DFT results

(010)-oriented Mg₂NdRh surface (space group Cmcm) by PET-MAD, on structures that it relaxed and DFT didn't (remark: on (010), nearest to Mg) => ΔE‡(N₂* dissociation, MLIP//MLIP) 0.60 eV, transition-state energy for N₂ dissociation (MLIP energies and geometries) -0.32 eV, dissociative adsorption energy of N₂ with fragments on neighboring sites, relaxed and evaluated with a machine-learned potential -2.59 eV
(112̄1)-oriented Ag₂In₃La₃Pd surface (space group P6̄2m) by PET-MAD, on structures that it relaxed and DFT didn't (remark: on the LaAg side of (11−21), nearest to Ag and La) => ΔE‡(N₂* dissociation, MLIP//MLIP) 0.93 eV, transition-state energy for N₂ dissociation (MLIP energies and geometries) -0.36 eV
(110)-oriented CsCl-type HfOs surface by PET-MAD, on structures that it relaxed and DFT didn't (remark: on (110), nearest to Os) => ΔE‡(N₂* dissociation, MLIP//MLIP) 0.53 eV, transition-state energy for N₂ dissociation (MLIP energies and geometries) -0.77 eV, dissociative adsorption energy of N₂ with fragments on neighboring sites, relaxed and evaluated with a machine-learned potential -1.41 eV